Calculations on Mg2MnO3 (magnesium manganese oxide) (Immm) with r2SCAN+U yield a shear modulus of 105 GPa, an E-modulus of 260 GPa, a Poisson's ratio of 0.24, a crystallographic density Dx of 4.24 g/cm3, a bulk modulus of 164 GPa and an elastic anisotropy index Aᵁ of 0.19. Calculations on the La-Mg-Pd-In compound La3Mg3Pd2In (P-62m) with r2SCAN yield a shear modulus of 24.1 GPa, an E-modulus of 63.4 GPa, a Poisson's ratio of 0.32, a crystallographic density Dx of 5.98 g/cm3, a bulk modulus of 56.3 GPa and an elastic anisotropy index Aᵁ of 0.35. Calculations on ordered Hf0.25Ti0.75Zn (P4/mmm) with r2SCAN yield a shear modulus of 58.2 GPa, an E-modulus of 151 GPa, a Poisson's ratio of 0.29, a crystallographic density Dx of 7.66 g/cm3, a bulk modulus of 122 GPa and an elastic anisotropy index Aᵁ of 2.9. With r2SCAN, we obtain for KC8 (potassium carbide) (Fddd) a shear modulus of 78.6 GPa, an E-modulus of 191 GPa, a Poisson's ratio of 0.21, a crystallographic density Dx of 1.99 g/cm3, a bulk modulus of 46.0 GPa and an elastic anisotropy index Aᵁ of 58. Calculations on the Sr-Zn-Sn compound Sr5Zn2Sn (I4/mcm) with r2SCAN yield a shear modulus of 12.6 GPa, an E-modulus of 32.3 GPa, a Poisson's ratio of 0.29, a crystallographic density Dx of 3.95 g/cm3, a bulk modulus of 25.4 GPa and an elastic anisotropy index Aᵁ of 1.2. Calculations on the Sc-Co-Ni-Ga compound Sc2CoNiGa (Imm2) with r2SCAN yield a shear modulus of 46.6 GPa, an E-modulus of 123 GPa, a Poisson's ratio of 0.32, a crystallographic density Dx of 5.89 g/cm3, a bulk modulus of 114 GPa and an elastic anisotropy index Aᵁ of 0.97. Calculations on Ti2Mn2CoIrSi2 (P-4m2) with r2SCAN yield a shear modulus of 145 GPa, an E-modulus of 365 GPa, a Poisson's ratio of 0.25, a crystallographic density Dx of 8.80 g/cm3, a bulk modulus of 248 GPa and an elastic anisotropy index Aᵁ of 0.01. Calculations on CsICl6 (C2/c) with r2SCAN+rVV10 yield a shear modulus of 7.9 GPa, an E-modulus of 19.9 GPa, a Poisson's ratio of 0.26, a crystallographic density Dx of 3.31 g/cm3, a bulk modulus of 13.8 GPa and an elastic anisotropy index Aᵁ of 0.18.